Computed values

Q: What does PBEsol ΔSCF on r2SCAN+rVV10 geometries give for an F atom (bonded to C; F-C 1.31 Å; one of 2 alike) of intact adsorbed hexafluorobutadiene on bare MgO(100) (coverage 0.71 per nm²) (remark: its lab check passed, but had no case like this; at best metastable, as a reacted form is lower)?
A: The F 1s core ionization energy (relative to the vacuum level of the surface with no adsorbate, calibrated using one experimental peak) is 692.77 eV.

Q: What does HSE06 ΔSCF on r2SCAN+rVV10 geometries give for a surface F atom (bonded to 2 Hf; 0.3 Å below the adsorbate-free surface's top heavy atom; one of 2 alike) beside intact adsorbed SiMe3(OMe) on fluorinated monoclinic HfO2(-111), with 18.3 F per nm² (coverage 0.76 per nm²) (remark: its lab check passed, but had no case like this; the surface is metastable, as it has a lower form; a bond of the surface opens)?
A: The F 1s core ionization energy (relative to the vacuum level of the surface with no adsorbate, calibrated using one experimental peak) is 692.41 eV.

Task: estimate the PBEsol ΔSCF on r2SCAN+rVV10 geometries result for an F atom (bonded to B; accepting an H bond from N; one of 3 alike) of intact adsorbed BF3 on TiN(111), with a full layer of NH in the places of the next N (coverage 1.08 per nm²) (remark: its lab check passed, but had no case like this; an idealized termination).
Answer: F 1s binding energy (referenced to the Fermi level, calibrated to one measured line) 685.72 eV

Task: estimate the PBEsol ΔSCF on HSE06 geometries result for an added F atom (bonded to 1 Zn at 2.02 Å and 1 Hf at 2.04 Å with an angle of 122°; 0.5 Å into the amorphous HfO2 from the interface) at an O vacancy with added 2 F (charge +2; 1.5 Å into the amorphous HfO2 from the interface) in a stack of amorphous HfO2 on an amorphous InGa3Zn2O8 substrate (remark: atoms' shifts narrowly missed their lab check; one small model of the interface; includes a wider rearrangement of the stack).
Answer: core-level F 1s binding energy (on a scale that puts the mean O 1s line of the amorphous HfO2 at 531 eV, calibrated to one measured line of each element) 685.37 eV